When RuBi$_{2}$CaO$_{8}$ (P2/m, No. 10) is calculated with DFT-r2SCAN, the mean on-site interatomic force constant (IFC) for Ca is 162 N/m, the mean on-site interatomic force constant (IFC) for Bi is 311 N/m, the mean on-site interatomic force constant (IFC) for Ru is 414 N/m and the mean on-site interatomic force constant (IFC) for O is 153 N/m.

We ran r2SCAN+rVV10 on Sb$_{2}$S$_{3}$ (P-1, No. 2) and found that its mean on-site interatomic force constant (IFC) for Sb is 159 N/m and its mean on-site interatomic force constant (IFC) for S is 113 N/m.

We ran DFT-r2SCAN on SrBa$_{2}$O$_{3}$ (Immm, No. 71) and found that its mean on-site interatomic force constant (IFC) for Ba is 93 N/m, its mean on-site interatomic force constant (IFC) for Sr is 98 N/m and its mean on-site interatomic force constant (IFC) for O is 64 N/m.

We ran r2SCAN+U on VCsF$_{4}$ (P2/c, No. 13) and found that its mean on-site interatomic force constant (IFC) for Cs is 37 N/m, its mean on-site interatomic force constant (IFC) for V is 395 N/m and its mean on-site interatomic force constant (IFC) for F is 118 N/m.

When cristobalite-like GeSe$_{2}$ (I-42d, No. 122) is calculated with r2SCAN+rVV10, the mean on-site interatomic force constant (IFC) for Ge is 215 N/m and the mean on-site interatomic force constant (IFC) for Se is 125 N/m.

When MoInO$_{4}$ (P2$_{1}$/c, No. 14) is calculated with r2SCAN+U, the mean on-site interatomic force constant (IFC) for In is 250 N/m, the mean on-site interatomic force constant (IFC) for Mo is 499 N/m and the mean on-site interatomic force constant (IFC) for O is 213 N/m.

We ran DFT-r2SCAN on CaV2O6 (C2/c) and found that its mean on-site interatomic force constant (IFC) for Ca is 128 N/m, its mean on-site interatomic force constant (IFC) for V is 783 N/m and its mean on-site interatomic force constant (IFC) for O is 257 N/m.

When yavapaiite (KFeS$_{2}$O$_{8}$) is calculated with r2SCAN+U, the mean on-site interatomic force constant (IFC) for K is 31 N/m, the mean on-site interatomic force constant (IFC) for Fe is 254 N/m, the mean on-site interatomic force constant (IFC) for S is 1216 N/m and the mean on-site interatomic force constant (IFC) for O is 367 N/m.